First-principles data

bare Ta(110), surface Ta atom (bonded to H and 10 Ta; level with the adsorbate-free surface's top heavy atom) beside reacted SiH2I2 (split into SiH (on Ta), H (on Ta) and 2 × I (on Ta)), coverage 0.81 per nm² by r2SCAN on r2SCAN+rVV10 geometries (remark: other products may be lower) => ground-state Bader charge of Ta 0.09 e, Bader atomic charge q(Ta) in the core-hole final state, hole charge counted -0.61 e